G0W0@ωB97X-D3(BJ)//ωB97X-D3(BJ) run on gaseous MoO(NMe2)2, name: bis(dimethylamido)oxomolybdenum (remark: not checked against measurements) finished: binding energy of occupied level 1 (counted from the highest, with levels of like energy grouped) = 6.4 eV, binding energy of occupied level 2 (counted from the highest, with levels of like energy grouped) = 8.8 eV, binding energy of occupied level 3 (counted from the highest, with levels of like energy grouped) = 9.7 eV, binding energy of occupied level 4 (counted from the highest, with levels of like energy grouped) = 10.6 eV, binding energy of occupied level 5 (counted from the highest, with levels of like energy grouped) = 12.0 eV, binding energy of occupied level 6 (counted from the highest, with levels of like energy grouped) = 12.2 eV
GGA-PBEsol run on P21/c monoclinic phase of HfO₂ with Sc dopants on 12.5% of cation sites and Mo co-dopants on 6.25%, fully relaxed, single Hf₂₆Sc₄Mo₂O₆₄ SQS (remark: not checked against measurements) finished: shortest edge of the pseudocubic cell = 5.078 Å, middle edge of the pseudocubic cell = 5.162 Å, longest edge of the pseudocubic cell = 5.249 Å
PBE0-D3(BJ)//ωB97X-D3(BJ) run on intermediate complex in the ligand exchange MoBr₄ + BCl₃ → MoBr₃Cl + BBrCl₂ in the gas phase, multiplicity = 3, bonds present: both old and new (remark: not checked against measurements) finished: enthalpy at 298 K relative to the separated reactants = 6.8 kJ/mol
PBEsol on rescaled r²SCAN geometries run on Al3 Os2 [#139], freestanding 1.42-nm-thick (001)-oriented thin film, [010] transport at 300 K, 10 atomic layers, two Al-terminated surfaces with an as-cut outer Al–Os interlayer distance of 1.26 Å (remark: not checked against measurements) finished: ballistic conductance per width = 9.59 G₀/nm, ballistic conductance per cross-sectional area = 0.525 ×10¹⁵ S/m², ratio to the bulk's ballistic conductance per area = 0.941, ratio to the bulk's conductivity (at the same constant relaxation time) = 1.09
GGA-PBEsol run on Ti₇₂B₁₈N₁₀ in amorphous form, melt-quench model (remark: a learned potential made the glass) finished: shortest distance from N to the nearest N = 2.66 Å, shortest distance from N to the nearest B = 2.73 Å, shortest distance from N to the nearest Ti = 1.94 Å, shortest distance from B to the nearest B = 1.68 Å, shortest distance from B to the nearest Ti = 2.12 Å, shortest distance from Ti to the nearest Ti = 2.39 Å
r²SCAN+rVV10 with HSE06 band edges + a hydrogenic model with r²SCAN's band mass run on rhombohedral Bi₂Te₃ [#166], Li_Bi, at the chemical-potential limit giving the lowest formation energy, Δμ(Li) = -1.77 eV, Δμ(Bi) = -0.67 eV (elemental references) (remark: not checked against measurements) finished: formation energy with Fermi level at valence band top (charge 0) = 1.18 eV, formation energy with Fermi level at valence band top (charge -1) = 1.18 eV
RPBE//rev-vdW-DF2 run on CHC adlayer on Al-terminated Ni₂Al₃(101̄1), in-plane cell area 1.21 nm² (remark: not checked against measurements; the surface itself rearranges; at best metastable in rev-vdW-DF2) finished: mean formation energy per adsorbate (9.1 per nm², against CH4(g) and H2(g)) = 4.22 eV, mean formation energy per adsorbate (10.8 per nm², against CH4(g) and H2(g)) = 4.50 eV
HSE run on Si on Ga's site with added H near the interface of Al2O3 on GaN(0001), 6.1 Å from the Al₂O₃/Ga-face GaN(0001) interface (interface 1), on the GaN side (remark: one site in one model; the passivant doesn't stay bonded at the defect) finished: net spin moment (charge state +2) = 0.00 μB
PBEsol at r²SCAN's lattice run on 4H-SiC [#186], (Ga_Si–C_Si) defect complex, 4H polytype, charge -1, Cs symmetry, local vibrational mode: the 3rd highest of 4, in a phonon gap (remark: its lab check passed, but had no case like this) finished: harmonic wavenumber = 697 cm-1
PBEsol ΔSCF on r²SCAN+rVV10 geometries run on bare (111)-oriented aluminum surface, C atom (in CH3; bonded to 3 H, and to Al of the surface) of the adsorbed product of the step Pt(MeCp)Me3 → Pt(MeCp)Me2* + Me*, at a coverage of 0.91/nm² (remark: its lab check passed, but had no case like this; the product may have lower forms) finished: core-level C 1s binding energy (from the Fermi level, calibrated to one measured line) = 283.22 eV
r²SCAN run on Co at the Cu(111)/Mo(110) coincidence interface, interfacial solute density of one atom per 1.11 nm², 10:8 surface cells in coincidence at 5.3°, molybdenum layer strained by 0.3% and -1.7% (remark: this method missed its lab check; an idealized interface, with no sites tried inside the Mo; the conductor would break within itself first) finished: Rice-Wang change in the work of separation per solute atom (negative if embrittling) (solute on the Cu fracture surface) = 0.25 eV, change in the work of separation per area (solute on the Cu fracture surface) = 0.04 J/m²
r²SCAN+rVV10//rev-vdW-DF2 run on HCO adsorbed on Ru(10-15) precovered with 1.2 dmbd per nm², 1.69 nm² cell, dmbd: 2,3-dimethylbutadiene (remark: the same calculation in rev-vdW-DF2 missed its lab check on clean surfaces) finished: formation energy (against CH4(g), H2O(g) and H2(g)) = 0.59 eV
RPBE//rev-vdW-DF2 run on C₆H₆* → CHCHCHCHCHCH* on the (100) facet of Rh (remark: not checked against measurements) finished: reaction energy (each species adsorbed separately) = 0.85 eV
ωB97M-V/SMD//B3LYP-D4 with no outer waters run on aqueous-phase [Cu(H₂PO₂)(H₂O)₂], distorted T-shaped, singlet, ligand bound by 1 O; ligand, in any protonation state: hypophosphite finished: intrinsic atomic orbital charge on Cu = 0.73 e, intrinsic atomic orbital charge on the H2PO2 ligand = -0.78 e, mean intrinsic atomic orbital charge per water ligand = 0.03 e, intrinsic atomic orbital charge on the most positive H = 0.441 e
r²SCAN run on amorphous In-Ga oxide (In:Ga = 3:1), O atom (bonded to 2 In and 2 Ga; 3.74 Å from the defect) at interstitial H (charge -1; as a hydroxyl; nearest metals In at 2.4 Å, Ga at 2.6 Å, In at 2.6 Å, In at 2.7 Å and In at 2.8 Å) (remark: not checked against measurements; a learned potential made the glass; it may ionize in a larger cell; metals trap two of the electrons, and in HSE06 such forms are almost never as stable as charge +1; without the cell's charged background, about 0.2 eV higher per unit of positive charge; with the core hole its sign may differ) finished: initial-state O 1s binding-energy shift (relative to its element's mean in the defect-free film) = -0.07 eV, initial-state O 1s binding-energy shift (relative to the same atom without the defect) = 0.04 eV
ωB97M-V//ωB97X-D3(BJ) run on intermediate complex in the ligand exchange WH₃F₃ + BH₃ → WH₄F₂ + BH₂F in the gas phase, on the singlet surface, new bonds made with the old ones still present (remark: not checked against measurements) finished: enthalpy at 298 K relative to the separated reactants = -105.2 kJ/mol